{"formula": "gas-phase ligand exchange Mo(CH2CHCH2)Cp(CO)2 + BH3 → MoHCp(CO)2 + BH2CH2CHCH2", "xc": "PW6B95-D3(BJ)//ωB97X-D3(BJ)", "remark": "not checked against measurements", "ΔrH(298 K) [kJ/mol]": 124.3}
{"formula": "gas-phase reaction Ru(dmpd)2 → Ru(dmpd) + dmpd", "case": "dmpd: 2,4-dimethylpentadienyl", "xc": "rev-vdW-DF2//PBE0-D3(BJ)", "remark": "not checked against measurements", "ΔrH(298 K) [kJ/mol]": 444.0}
{"formula": "insertion AlH(CH3)2(g) + SiCl2(g) → AlH(SiCl2CH3)(CH3)(g)", "xc": "PW6B95-D3(BJ)//ωB97X-D3(BJ)", "ΔrH(298 K) [kJ/mol]": -150.4}
{"formula": "gas-phase reaction Nb(CH3O)5 → NbO(CH3O)4 + CH3", "xc": "ωB97M(2)//PBE0-D3(BJ)", "remark": "not checked against measurements", "ΔrH(298 K) [kJ/mol]": 339.2}
{"formula": "gas-phase reaction Al(iPr-amd)I2 → Al(CH3)I2 + CH3CH(CH3)NC(CH3)NCHCH3", "case": "iPr-amd: N,N'-diisopropylacetamidinate", "xc": "PBE0-D3(BJ)", "remark": "not checked against measurements", "ΔrH(298 K) [kJ/mol]": 298.0, "entropy of reaction at 298 K and 1 bar [J/(mol K)]": 225}
{"formula": "gas-phase reaction Al(C2H5)2Cp → Al(C2H5)(CH2)Cp + CH3", "xc": "PBE0-D3(BJ)", "remark": "not checked against measurements", "ΔrH(298 K) [kJ/mol]": 339.7, "entropy of reaction at 298 K and 1 bar [J/(mol K)]": 170}
{"formula": "bimolecular oxidative-addition reaction between Pt(CH3)2(CO)(g) and NH3(g) producing PtH(CH3)2(NH2)(CO)(g)", "xc": "ωB97M-V//ωB97X-D3(BJ)", "remark": "this method missed its lab check on transition metals' reaction enthalpies; a species has a lower, rearranged form", "ΔrH(298 K) [kJ/mol]": 47.6, "ΔGr at 1 bar and 100 °C [kJ/mol]": 105.3, "ΔGr at 1 bar and 200 °C [kJ/mol]": 120.6, "ΔGr at 1 bar and 300 °C [kJ/mol]": 135.6, "ΔGr at 1 bar and 400 °C [kJ/mol]": 150.4}
{"formula": "gas-phase reaction SbH3 + NH3 → SbH2(NH2) + H2", "xc": "PBE0-D3(BJ)", "remark": "not checked against measurements", "ΔH_rxn at 298 K [kJ/mol]": 41.3, "entropy of reaction at 298 K and 1 bar [J/(mol K)]": -10}
{"formula": "gas-phase reaction MoOBr → MoO + Br", "xc": "r2SCAN+rVV10//PBE0-D3(BJ)", "remark": "not checked against measurements", "ΔrH(298 K) [kJ/mol]": 405.7}
{"formula": "the gas-phase silylation MoOCl3 + Si2H6 → MoO(SiH3)Cl2 + SiH3Cl", "xc": "PW6B95-D3(BJ)//ωB97X-D3(BJ)", "remark": "not checked against measurements", "ΔrH(298 K) [kJ/mol]": -26.5}
{"formula": "gas-phase reaction Ta(CH3)3Cl2 → Ta(CH3)3Cl + Cl", "xc": "ωB97M-V//PBE0-D3(BJ)", "remark": "not checked against measurements", "ΔrH(298 K) [kJ/mol]": 417.9}
{"formula": "vapor-phase conversion of SiF4 and SiH2Cl2 into SiClF3 and SiH2ClF by exchange of ligands", "xc": "r2SCAN-D4//ωB97X-D3(BJ)", "remark": "not checked against measurements", "ΔrH(298 K) [kJ/mol]": 10.2}
{"formula": "vapor-phase conversion of MoOF4 and Si2H6 into MoH(O)F3 and SiH3SiH2F by exchange of ligands", "xc": "ωB97M-V//ωB97X-D3(BJ)", "remark": "not checked against measurements", "ΔrH(298 K) [kJ/mol]": -9.4, "ΔGr at 1 bar and 100 °C [kJ/mol]": -21.2, "ΔGr at 1 bar and 200 °C [kJ/mol]": -24.3, "ΔGr at 1 bar and 300 °C [kJ/mol]": -27.2, "ΔGr at 1 bar and 400 °C [kJ/mol]": -30.2}
{"formula": "gas-phase reaction cyclo[CH(SiCl3)CHCHCHCH] → Cp + SiCl3", "xc": "RPBE//PBE0-D3(BJ)", "remark": "not checked against measurements", "ΔrH(298 K) [kJ/mol]": 242.2}
{"formula": "gas-phase reaction Rh(Me-amd)3 + H2 → RhH(Me-amd)2 + HMe-amd", "case": "Me-amd: N,N'-dimethylacetamidinato", "xc": "PBE0-D3(BJ)", "remark": "not checked against measurements", "ΔH_rxn at 298 K [kJ/mol]": 33.1, "entropy of reaction at 298 K and 1 bar [J/(mol K)]": 65}
{"formula": "the gas-phase reaction Al(CH3)ClF → Al(CH3)Cl + F", "xc": "rev-vdW-DF2//PBE0-D3(BJ)", "remark": "not checked against measurements", "ΔrH(298 K) [kJ/mol]": 658.0}